First-principles data

* GaLiNa<sub>2</sub>P<sub>2</sub> [Cmce]: DFT (r2SCAN) electron effective mass for density of states calculations 2.0 m_e, electron effective density of states (Nc) at 300 K 7.2e+19 cm^-3, splitting between the lowest and second-lowest conduction bands 0.00 eV, valence-band hole effective mass 0.74 m_e, m<sub>dh</sub>* 1.2 m_e, effective DOS N<sub>v</sub> (T = 300 K) 3.1e+19 cm^-3
* Ga<sub>4</sub>Zn [P-42<sub>1</sub>c]: DFT (r2SCAN) reflectivity at 450 nm 87 %, reflectivity at 550 nm 87 %, reflectivity at 633 nm 87 %, reflectivity at 650 nm 87 %
* Ca3MgPa2N6 [C2/m]: DFT (r2SCAN) number of 6d electrons per protactinium atom in filled states 2.1, band center ε_6d − E<sub>VBM</sub> of occupied Pa states -2.76 eV, number of 5f electrons per protactinium atom in filled states 1.6, band center ε_5f − E<sub>VBM</sub> of occupied Pa states -1.49 eV, number of 2p electrons per nitrogen atom in filled states 4.3, band center ε_2p − E<sub>VBM</sub> of occupied N states -1.80 eV
* MgSc<sub>3</sub>S [Pm-3m]: DFT (r2SCAN) color coordinate L* 77, CIE a* -2, yellowness (b*) 6, C* value in CIELAB color space 6
* V2RuRh [C2/m]: DFT (r2SCAN) g(E<sub>F</sub>) 0.44 per eV per atom
* Zr2Cu2Ga [Immm]: DFT (r2SCAN) orbital-resolved DOS at E<sub>F</sub> for Zr 4d (eV⁻¹ per Zr atom) 1.30, orbital-resolved DOS at E<sub>F</sub> for Cu 3d (eV⁻¹ per Cu atom) 0.15, orbital-resolved DOS at E<sub>F</sub> for Ga 4s (eV⁻¹ per Ga atom) 0.030, orbital-resolved DOS at E<sub>F</sub> for Ga 4p (eV⁻¹ per Ga atom) 0.32
* Ce2OS2 [Pnma]: DFT (r2SCAN) nearest-neighbour Ce–O distance 2.33 angstrom, nearest-neighbour Ce–S distance 2.84 angstrom
* GaZnRh<sub>2</sub>Sr<sub>2</sub> [Ibam]: DFT (r2SCAN) absorption cross section per particle volume (C<sub>abs</sub>/V) for a small sphere immersed in water, 400 to 700 nm 21 μm²/μm³, absorption cross section per particle volume (C<sub>abs</sub>/V) for a small sphere immersed in water, 700 to 1350 nm 5.1 μm²/μm³
* AlAu<sub>3</sub>Pd [C2/m]: DFT (r2SCAN) number of 4d electrons per palladium atom in filled states 9.4, barycentre of the filled part of the Pd 4d band referenced to the Fermi energy -2.94 eV, number of 5d electrons per gold atom in filled states 9.7, barycentre of the filled part of the Au 5d band referenced to the Fermi energy -4.76 eV, number of 3p electrons per aluminum atom in filled states 2.4, barycentre of the filled part of the Al 3p band referenced to the Fermi energy -4.72 eV
* K2CdGeSe4 [I-4]: r2SCAN+rVV10 E<sub>f</sub> -0.92 eV/atom
* Cu3Ni3S8 [R-3m]: DFT (r2SCAN) total magnetic moment per atom 0.11 μ_B/atom
* Ti2NbN3 [Immm]: DFT (r2SCAN) nearest-neighbour Ti–N distance 2.11 angstrom, nearest-neighbour Nb–N distance 2.15 angstrom